Sr₃CoIrO₆ in R-3c
functional: r2SCAN
Co-projected spin moment magnitude from a calculation with spin-orbit coupling: 2.62 μ_B
net spin magnetic moment including spin–orbit interaction: 3.77 μB per formula unit

HfVTe₄ in P2/m
functional: r²SCAN+rVV10
V-projected spin moment magnitude from a calculation with spin-orbit coupling: 1.81 μ_B
net spin magnetic moment including spin–orbit interaction: 1.56 μB per formula unit

NpBr₂F in R3m
functional: r²SCAN+rVV10
Np-projected spin moment magnitude from a calculation with spin-orbit coupling: 3.37 μ_B
net spin magnetic moment including spin–orbit interaction: 3.88 μB per formula unit

Pu(HF2)F3 in C2/c
functional: r²SCAN+rVV10
Pu-projected spin moment magnitude from a calculation with spin-orbit coupling: 3.25 μ_B

HfNb₂Te₆ in C2/m
functional: r²SCAN+rVV10
Nb-projected spin moment magnitude from a calculation with spin-orbit coupling: 0.44 μ_B

MnTaS₄ in C2/m
functional: r²SCAN+rVV10
Mn-projected spin moment magnitude from a calculation with spin-orbit coupling: 3.53 μ_B
net spin magnetic moment including spin–orbit interaction: 3.84 μB per formula unit

Bi₂FeO₆ in P4₂/mnm
functional: r²SCAN+U
Fe-projected spin moment magnitude from a calculation with spin-orbit coupling: 3.96 μ_B
net spin magnetic moment including spin–orbit interaction: 4.46 μB per formula unit

PtV₂S₆ in C2/m
functional: r²SCAN+rVV10
V-projected spin moment magnitude from a calculation with spin-orbit coupling: 1.07 μ_B

SnVI₄ in C2/m
functional: r²SCAN+U+rVV10
V-projected spin moment magnitude from a calculation with spin-orbit coupling: 2.72 μ_B
net spin magnetic moment including spin–orbit interaction: 3.00 μB per formula unit

PtVTe4 in C2/m
functional: r²SCAN+rVV10
V-projected spin moment magnitude from a calculation with spin-orbit coupling: 1.87 μ_B
net spin magnetic moment including spin–orbit interaction: 1.78 μB per formula unit

Rb₂PuI₆ in P-1
functional: r²SCAN+rVV10
Pu-projected spin moment magnitude from a calculation with spin-orbit coupling: 4.09 μ_B

Gd3UO4Br4 in Amm2
functional: r²SCAN+rVV10
Gd-projected spin moment magnitude from a calculation with spin-orbit coupling: 6.80 μ_B
U-projected spin moment magnitude from a calculation with spin-orbit coupling: 2.14 μ_B

CmOAt in P4/nmm
functional: r²SCAN+rVV10
abs(m_s) on Cm (SOC): 6.18 μ_B

CrPuO3 in Pnma
functional: r2SCAN
Cr-projected spin moment magnitude from a calculation with spin-orbit coupling: 2.31 μ_B
Pu-projected spin moment magnitude from a calculation with spin-orbit coupling: 4.24 μ_B

Ta₂Ru in I4/mmm
functional: r2SCAN
Ru-projected spin moment magnitude from a calculation with spin-orbit coupling: 0.23 μ_B
net spin magnetic moment including spin–orbit interaction: 0.21 μB per formula unit

GdInI6 in C2
functional: r²SCAN+rVV10
Gd-projected spin moment magnitude from a calculation with spin-orbit coupling: 6.98 μ_B
net spin magnetic moment including spin–orbit interaction: 6.98 μB per formula unit